Calculated properties

| Compound | Space group | Theory | Remark | Result |
|---|---|---|---|---|
| Pb$_{2}$TiOF$_{6}$ (011) surface | P1 | r2SCAN | - | surface energy γ 0.42 J/m^2 |
| Tl2Ru2O7 | Fd-3m | PBEsol | the magnetic order is undecided | maximum local moment m$_{max}$ 0.63 Bohr magnetons; volume magnetization μ$_{0M}$ 0.00 T; spin polarization ratio at the Fermi energy (absolute value) 0.00 %; energetic preference for ferromagnetism over the lowest-lying alternative ordering -3 meV per magnetic atom |
| Fe$_{11}$B$_{3}$ | Fm$\bar{3}$m | r2SCAN | - | shear modulus 90 GPa; elastic modulus 232 GPa |
| Ba$_{4}$Sr$_{12}$LaSbS$_{16}$ | P$\bar{1}$ | HSE06 | - | calculated energy gap 1.72 eV |
| Li2CdSiSe4 | Pmn21 | r2SCAN | - | volume per atom 24.1 Å^3/atom |
| Cs$_{2}$Cu$_{2}$MgI$_{6}$ (103) surface | P2$_{1}$/m | r²SCAN+rVV10 | - | surface energy γ 0.21 J/m^2 |
| TlBiO$_{3}$ | R$\bar{3}$ | r²SCAN+rVV10 | - | bulk modulus 43 GPa |
| CuIn$_{2}$Sn$_{2}$ | P4bm | r2SCAN | - | enthalpy of formation 0.04 eV atom⁻¹ |